Simulation summary

cesium manganese bromide (#194) by r²SCAN+D4 => C33 43.7 GPa, C44 4.0 GPa, C66 10.1 GPa; vs lab value: C33 39.3 GPa (single crystal, 298 K, ultrasonic phase comparison), C44 2.9 GPa (single crystal, 298 K, ultrasonic phase comparison)
Mn3Al2Si3O12 (Ia-3d) by B3LYP => C33 289 GPa, C44 88.4 GPa, C66 88.4 GPa; vs lab value: C44 95.2 GPa (spessartite, garnet, single crystal, 298 K, 95 mol% spessartite)
half-Heusler BiLaPd by DFT (LDA) => C33 154 GPa, C44 32.2 GPa, C66 32.2 GPa
manganese bismuth telluride (#166) by optB86b-vdW => C33 40.3 GPa, C44 23.5 GPa, C66 22.2 GPa
BiMn2O5 (Pbam) by LAK => C33 273 GPa, C44 80.0 GPa, C66 69.4 GPa
cubic nickel chromite by B3LYP => C33 247 GPa, C44 83.9 GPa, C66 83.9 GPa; vs lab value: C44 83.5 GPa (spinel)
L12 AuCu3 (#221) by HSE06+D3 => C33 205 GPa, C44 91.5 GPa, C66 91.5 GPa; vs lab value: C44 66.3 GPa (single crystal)
ilmenite FeTiO3 (R-3) by r²SCAN+rVV10 => C33 268 GPa, C44 61.4 GPa, C66 90.0 GPa
cubic strontium fluoride (#225) by RPBE => C33 104 GPa, C44 23.3 GPa, C66 23.3 GPa; vs lab value: C44 31.8 GPa (single crystal)
Ni3V2O8 (Cmce) by PBE+D3 (remark: D3 may have made this false) => C33 225 GPa, C44 59.4 GPa, C66 62.2 GPa
pyrite-type nickel disulfide (#205) by DFT (PBE) => C33 152 GPa, C44 56.3 GPa, C66 56.3 GPa
sphalerite zinc selenide by vdW-DF3-opt2 => C33 82.9 GPa, C44 37.9 GPa, C66 37.9 GPa; vs lab value: C44 39.6 GPa (cubic)